Calculated properties

formula & space group & functional & result \\
\hline
Ga2ZnCu5 & P4/mmm & r2SCAN meta-GGA & Cu 3d partial density of states at the Fermi level per eV per Cu atom 0.083; Zn 3d partial density of states at the Fermi level per eV per Zn atom 0.009; Ga 4s partial density of states at the Fermi level per eV per Ga atom 0.069; Ga 4p partial density of states at the Fermi level per eV per Ga atom 0.38 \\
Ag6Pt2Pd & C2/m & r2SCAN meta-GGA & Pd 4d partial density of states at the Fermi level per eV per Pd atom 0.22; Pt 5d partial density of states at the Fermi level per eV per Pt atom 0.59; Ag 4d partial density of states at the Fermi level per eV per Ag atom 0.047 \\
SnAl2La2 & Cmcm & r2SCAN meta-GGA & La 5d partial density of states at the Fermi level per eV per La atom 0.69; La 4f partial density of states at the Fermi level per eV per La atom 0.048; Al 3p partial density of states at the Fermi level per eV per Al atom 0.24; Sn 5s partial density of states at the Fermi level per eV per Sn atom 0.005; Sn 5p partial density of states at the Fermi level per eV per Sn atom 0.11 \\
AuPd5Sc2 & Pbam & r2SCAN meta-GGA & Sc 3d partial density of states at the Fermi level per eV per Sc atom 0.31; Pd 4d partial density of states at the Fermi level per eV per Pd atom 0.050; Au 5d partial density of states at the Fermi level per eV per Au atom 0.017 \\
Ti4ZnAlC2 & P-6m2 & r2SCAN meta-GGA & Ti 3d partial density of states at the Fermi level per eV per Ti atom 0.78; Zn 3d partial density of states at the Fermi level per eV per Zn atom 0.017; Al 3p partial density of states at the Fermi level per eV per Al atom 0.16; C 2p partial density of states at the Fermi level per eV per C atom 0.062 \\
LaAgIn2 & Cmcm & r2SCAN meta-GGA & La 5d partial density of states at the Fermi level per eV per La atom 1.01; La 4f partial density of states at the Fermi level per eV per La atom 0.083; Ag 4d partial density of states at the Fermi level per eV per Ag atom 0.072; In 5s partial density of states at the Fermi level per eV per In atom 0.026; In 5p partial density of states at the Fermi level per eV per In atom 0.45 \\
BaK2Rb3Br6 & C2/m & r2SCAN+rVV10 & Ba 5d partial density of states at the Fermi level per eV per Ba atom 1.87; Br 4p partial density of states at the Fermi level per eV per Br atom 0.026 \\
ZnAg2Zr3 & P4/mmm & r2SCAN meta-GGA & Zr 4d partial density of states at the Fermi level per eV per Zr atom 1.01; Ag 4d partial density of states at the Fermi level per eV per Ag atom 0.087; Zn 3d partial density of states at the Fermi level per eV per Zn atom 0.008 \\
Pt4Y3Ca2 & P21/c & r2SCAN meta-GGA & Ca 3d partial density of states at the Fermi level per eV per Ca atom 0.25; Y 4d partial density of states at the Fermi level per eV per Y atom 0.73; Pt 5d partial density of states at the Fermi level per eV per Pt atom 0.12 \\
Ni7Mg3B2 & R-3m & r2SCAN meta-GGA & Ni 3d partial density of states at the Fermi level per eV per Ni atom 0.53; B 2p partial density of states at the Fermi level per eV per B atom 0.22 \\
Ca2Ag3InSn4 & P-4m2 & r2SCAN meta-GGA & Ca 3d partial density of states at the Fermi level per eV per Ca atom 0.17; Ag 4d partial density of states at the Fermi level per eV per Ag atom 0.046; In 5s partial density of states at the Fermi level per eV per In atom 0.010; In 5p partial density of states at the Fermi level per eV per In atom 0.050; Sn 5s partial density of states at the Fermi level per eV per Sn atom 0.044; Sn 5p partial density of states at the Fermi level per eV per Sn atom 0.31 \\
CaHfNi4Si4 & P4/mmm & r2SCAN meta-GGA & Ca 3d partial density of states at the Fermi level per eV per Ca atom 0.37; Hf 5d partial density of states at the Fermi level per eV per Hf atom 0.58; Ni 3d partial density of states at the Fermi level per eV per Ni atom 0.60; Si 3p partial density of states at the Fermi level per eV per Si atom 0.31 \\
Ni3Hf4P8 & P-4m2 & r2SCAN meta-GGA & Hf 5d partial density of states at the Fermi level per eV per Hf atom 0.23; Ni 3d partial density of states at the Fermi level per eV per Ni atom 0.38; P 3p partial density of states at the Fermi level per eV per P atom 0.20 \\
Ag3CaF12 & R-3c & r2SCAN meta-GGA & Ag 4d partial density of states at the Fermi level per eV per Ag atom 0.79; Ca 3d partial density of states at the Fermi level per eV per Ca atom 0.023; F 2p partial density of states at the Fermi level per eV per F atom 0.84 \\
UCuTlTe4 & P21/m & r2SCAN+rVV10 & Tl 6s partial density of states at the Fermi level per eV per Tl atom 0.024; Tl 6p partial density of states at the Fermi level per eV per Tl atom 0.018; Cu 3d partial density of states at the Fermi level per eV per Cu atom 0.098; U 6d partial density of states at the Fermi level per eV per U atom 0.066; U 5f partial density of states at the Fermi level per eV per U atom 0.42; Te 5s partial density of states at the Fermi level per eV per Te atom 0.007 \\
IrCo2Hf3 & Cmmm & r2SCAN meta-GGA & Hf 5d partial density of states at the Fermi level per eV per Hf atom 0.56; Co 3d partial density of states at the Fermi level per eV per Co atom 0.16; Ir 5d partial density of states at the Fermi level per eV per Ir atom 0.32 \\